{"formula": "O vacancy near the SiO2/Si0.75Ge0.25(001) interface, with Si0.75Ge0.25 strained to Si", "case": "0.4 Å into the amorphous SiO2 from interface 1, at a site bonded to 2 Si", "xc": "r²SCAN", "remark": "one site in one model; one charge is only metastable; the same calculation in HSE06 missed its lab check", "defect transition level (+2/+1) above EV of Si0.75Ge0.25 [eV]": -0.29, "defect transition level (+2/0) above EV of Si0.75Ge0.25 [eV]": -1.59, "defect transition level (+1/0) above EV of Si0.75Ge0.25 [eV]": -2.89}
{"formula": "P_Si with additional H near the interface of HfO2/SiO2 on strained Si0.75Ge0.25(001) (strained to Si)", "case": "7.3 Å into the Si0.75Ge0.25 from interface 1, the upper (001) face of Si0.75Ge0.25 against SiO2", "xc": "r²SCAN", "remark": "one site in one model; one charge is only metastable; the passivant doesn't stay bonded at the defect; its depth differs with its charge; the same calculation in HSE06 missed its lab check", "defect transition level (+2/0) above EV of Si0.75Ge0.25 [eV]": -0.09, "defect transition level (+1/0) above EV of Si0.75Ge0.25 [eV]": -0.21}